SnGeSi8 [Imm2], -1% uniaxial strain along [001] by r2SCAN meta-GGA → E_strain 0.817 meV/atom, uniaxial stress (+ tensile, − compressive) -1.180 GPa
Cs3AuGe4 [Pmmn, #59], -1% uniaxial strain along [010] by DFT (PBEsol) → E_strain 0.246 meV/atom, uniaxial stress (+ tensile, − compressive) -0.213 GPa
Cs2SiH6 [Fm-3m], +2% uniaxial strain along [001], other dimensions held by MS2 → E_strain -0.083 meV/atom, uniaxial stress (+ tensile, − compressive) 0.559 GPa
Be2HgZn2Se5 [R3m, #160], +1.5% uniaxial strain along [11-20] by PET-OMat-S (machine-learned potential) → E_strain 1.043 meV/atom, uniaxial stress (+ tensile, − compressive) 0.998 GPa
Rb2HgF6 [Fm-3m, #225], +1.6% uniaxial strain along [001], other dimensions held by DFT (PBEsol) → E_strain 0.174 meV/atom, uniaxial stress (+ tensile, − compressive) 0.154 GPa
KH2PO3Se [Cm, #8], +1.2% shear strain between [100] and [010] by DFT (PBEsol) → E_strain 0.157 meV/atom, τ 0.279 GPa
MgC2 [P42/mnm], +3% biaxial strain in the (100) plane by DFT (PBEsol) → E_strain 4.440 meV/atom, mean in-plane normal stress in the tension-positive convention 1.995 GPa
Chevrel-phase Mo3S4, -2.25% uniaxial strain along [1-100], other dimensions held by CHGNet 0.3.0 (machine-learned potential) → E_strain 1.708 meV/atom, uniaxial stress (+ tensile, − compressive) -1.227 GPa
Hf4ZrTiS2Se10 [P1, #1], +3% biaxial strain in the (001) plane by r2SCAN+D3(BJ) → E_strain 10.58 meV/atom, mean in-plane normal stress in the tension-positive convention 2.249 GPa
FeCo3Pt [P21/m, #11], -1.5% biaxial strain in the (001) plane by EAM (force field) → E_strain 2.425 meV/atom, mean in-plane normal stress in the tension-positive convention -2.361 GPa
low-temperature monoclinic BaBiO3 [P21/c, #14], +3% biaxial strain in the (001) plane, other dimensions held by PET-OMAD-S (machine-learned potential) → E_strain 22.37 meV/atom, mean in-plane normal stress in the tension-positive convention 6.749 GPa
A15 Zr3Au, -3% biaxial strain in the (110) plane, other dimensions held by EAM (force field) → E_strain 29.55 meV/atom, mean in-plane normal stress in the tension-positive convention -7.417 GPa
AgInSe2 [P42/m, #84], +1% uniaxial strain along [100], other dimensions held by DFT (PBEsol) → E_strain 0.067 meV/atom, uniaxial stress (+ tensile, − compressive) 0.102 GPa
YZnAl [P63/mmc, #194], -3.6% biaxial strain in the (0001) plane, other dimensions held by SG4 → E_strain 37.65 meV/atom, mean in-plane normal stress in the tension-positive convention -9.075 GPa
HfCoGa2 [Cmcm, #63], -1% biaxial strain in the (100) plane by PET-OMat-S (machine-learned potential) → E_strain 1.777 meV/atom, mean in-plane normal stress in the tension-positive convention -1.894 GPa
Ag2Zn5Al [Pbam, #55], +3% biaxial strain in the (010) plane by DFT (PBEsol) (remark: doubtful) → E_strain 9.193 meV/atom
PtAg [R-3m, #166], +0.5% biaxial strain in the (0001) plane by EAM (force field) → E_strain 0.723 meV/atom, mean in-plane normal stress in the tension-positive convention 1.452 GPa
Sn7Se5Te2 [R-3m, #166], +1.12% shear strain between [0001] and [1-100] by r2SCAN meta-GGA → E_strain 0.530 meV/atom, τ 0.524 GPa
BaCa3Ge4O12 [Pm], -3.6% biaxial strain in the (100) plane by PET-OMat-S (machine-learned potential) (remark: doubtful) → E_strain 33.34 meV/atom, mean in-plane normal stress in the tension-positive convention -14.00 GPa
LaYAl2O6 [Imm2], +1.6% uniaxial strain along [100] by PET-OMat-S (machine-learned potential) → E_strain 2.515 meV/atom, uniaxial stress (+ tensile, − compressive) 4.648 GPa
Tl3GaAlSb5 [Imm2, #44], +1.6% biaxial strain in the (010) plane, other dimensions held by PET-OMat-S (machine-learned potential) → E_strain 4.481 meV/atom, mean in-plane normal stress in the tension-positive convention 1.247 GPa
MgCd2Hg2Te5 [Imm2, #44], +1.5% biaxial strain in the (001) plane by DFT (PBEsol) → E_strain 1.724 meV/atom, mean in-plane normal stress in the tension-positive convention 0.555 GPa
V3W5 [Im-3m, #229], +2.4% uniaxial strain along [111] by MACE-MPA-0 (machine-learned potential) → E_strain 5.570 meV/atom, uniaxial stress (+ tensile, − compressive) 4.927 GPa
BaCaMnO4 [I4mm, #107], +0.5% uniaxial strain along [001] by MACE-MPA-0 (machine-learned potential) → E_strain 0.085 meV/atom, uniaxial stress (+ tensile, − compressive) 0.370 GPa
Cd5SSeTe3 [Cm, #8], +1.5% biaxial strain in the (001) plane by Stillinger-Weber (force field) → E_strain 3.265 meV/atom, mean in-plane normal stress in the tension-positive convention 1.130 GPa
In2TeSe [Fmmm, #69], -0.75% biaxial strain in the (010) plane by vdW-DF-cx → E_strain 0.680 meV/atom, mean in-plane normal stress in the tension-positive convention -0.512 GPa
β-HgS [F-43m], +1.5% biaxial strain in the (001) plane by DFT (PBEsol) → E_strain 1.348 meV/atom, mean in-plane normal stress in the tension-positive convention 0.591 GPa
EuAg2Si2 [I4/mmm, #139], +1.6% biaxial strain in the (110) plane by PET-OMat-S (machine-learned potential) → E_strain 4.456 meV/atom, mean in-plane normal stress in the tension-positive convention 2.200 GPa
2H-InAs, +2% uniaxial strain along [0001] by rMS-RPBEl → E_strain 3.476 meV/atom, uniaxial stress (+ tensile, − compressive) 1.912 GPa
LaFCl2 [P63/mmc, #194], +0.8% biaxial strain in the (0001) plane by vdW-DF-C09 (remark: doubtful: it relaxed to a cell whose proportions differ from the given one's by over 8%) → E_strain 1.529 meV/atom, mean in-plane normal stress in the tension-positive convention 1.354 GPa
Si [Ia-3], +3.6% uniaxial strain along [001] by GFN1-xTB (tight binding) → E_strain 9.795 meV/atom, uniaxial stress (+ tensile, − compressive) 4.258 GPa
C7H9NO2Se [P1], +2.4% uniaxial strain along [001], other dimensions held by rVV10 (remark: doubtful: the cell isn't fully relaxed) → E_strain 0.607 meV/atom, uniaxial stress (+ tensile, − compressive) 0.794 GPa